Simulation summary

With r2SCAN meta-GGA, we obtain for S on O's site next to a vacancy of O in α-quartz SiO2 in P3221 (net spin 0 μB at charge 0 and 1 μB at charge -1) (remark: the same atoms are lower as another defect; such values missed their lab check) an E(q = 0, Req of q = -1) − E(q = 0, Req of q = 0) of 1.73 eV, a Huang–Rhys S of the final charge state 0 after a vertical transition at the geometry of charge state -1 of 58, an effective vibrational energy ħΩ of the charge 0 state along the 0/-1 configuration coordinate of 25 meV, an effective vibrational energy ħΩ of the charge -1 state along the 0/-1 configuration coordinate of 26 meV and an emission bandwidth at 0 K for hole capture by a center of charge -1 of 0.64 eV.